Simulation summary

Formula	Space group	Theory	Result
Sc2MnGeC	P4/mmm	r²SCAN	average QTAIM atomic volume of Sc 10.8 Å3; average QTAIM atomic volume of Mn 14.1 Å3; average QTAIM atomic volume of Ge 29.9 Å3; average QTAIM atomic volume of C 14.5 Å3
Eu5Pt4	Pnma, #62	r²SCAN	average QTAIM atomic volume of Eu 20.2 Å3; average QTAIM atomic volume of Pt 31.7 Å3
Ca3Co4Sn13	Pm-3n	r²SCAN	average QTAIM atomic volume of Ca 14.1 Å3; average QTAIM atomic volume of Co 16.0 Å3; average QTAIM atomic volume of Sn 25.5 Å3
Y6Pt2S	P21/c	r²SCAN	average QTAIM atomic volume of Y 21.4 Å3; average QTAIM atomic volume of Pt 41.5 Å3; average QTAIM atomic volume of S 26.0 Å3